Computed values

Compound	Space group	Functional	Result
Au$_{5}$Zn$_{4}$Ga	P4/mmm	r²SCAN	width of hyperbolic range 0.00 eV; mean interband ε2 from 800 to 2500 nm 31
HfCoCuSn	F-43m	r²SCAN	bulk modulus 151 GPa
C$_{11}$H$_{17}$N$_{3}$O$_{4}$S	P$\bar{1}$	r2SCAN+rVV10	volume 9.1 Å³ per atom
Mn$_{2}$SCl$_{2}$	P$\bar{3}$m1	r2SCAN+rVV10	volume 20.3 Å³ per atom
KBaY(BO$_{3}$)$_{2}$	R3m	r²SCAN	r2SCAN gap without the coupling 4.75 eV
Ca$_{2}$YHfAs$_{4}$	P2/m	r²SCAN	mean Bader charge (Ca) 1.43 e; mean Bader charge (Y) 1.80 e; mean Bader charge (Hf) 1.89 e; mean Bader charge (As) -1.64 e
Ni5P2	P63cm	r²SCAN	plasma frequency 1.53 eV; rms Fermi velocity 1.53 ×10⁵ m/s; resistivity times mean free path 36.7 ×10⁻¹⁶ Ω m²; lowest plasma frequency 1.44 eV; highest plasma frequency 1.68 eV; resistivity times mean free path along best axis 30.6 ×10⁻¹⁶ Ω m²
Ba3CeScS6	R-3c	r2SCAN+rVV10	theoretical least direct gap 0.68 eV
LaNbB4	P6/mmm	r²SCAN	mean Bader charge (La) 1.06 e; mean Bader charge (Nb) 1.53 e; mean Bader charge (B) -0.65 e
In4Se3S	Pmn21	r2SCAN+rVV10	energy above hull 149 meV/atom; cohesive energy 3.24 eV/atom; density 4.71 g/cm³
Pd$_{6}$Pt$_{2}$Bi	C2/m	r²SCAN	electrons per atom (filled shells, Bi 6p) 2.9; band centre from the Fermi level (filled shells, Bi 6p) -4.81 eV
ScHf$_{2}$Cu$_{4}$Si$_{4}$	Immm	r²SCAN	states at Fermi level with spin-orbit coupling 0.32 per eV per atom; cohesive energy with spin-orbit coupling 5.14 eV/atom